compound & space group & system & functional & remark & result & experimental value \\
\hline
niobium tungsten carbide NbWC$_{2}$ & Pmm2 & - & PBE & - & cell volume per atom 11.1 Å^3/atom & - \\
indium monophosphide & Pa$\bar{3}$ & - & r2SCAN & doubtful: so small a gap may close between the k-points & calculated band gap E$_{g}$ 0.03 eV & InP (phase not stated): band gap = 1.35 eV (direct, unstrained) \\
vanadium iron nitride VFe$_{3}$N & P4/mmm & -1.5% equibiaxial strain in (110), other strain components zero & MACE-MPA-0 (machine-learned potential) & - & energy relative to the unstrained structure 8.273 meV atom⁻¹; avg. in-plane stress (+ = tension) -8.446 GPa & - \\
MoSe$_{3}$TeW & - & sheet & r2SCAN & - & directionally averaged hole effective mass (harmonic mean) 0.558 m_0 & - \\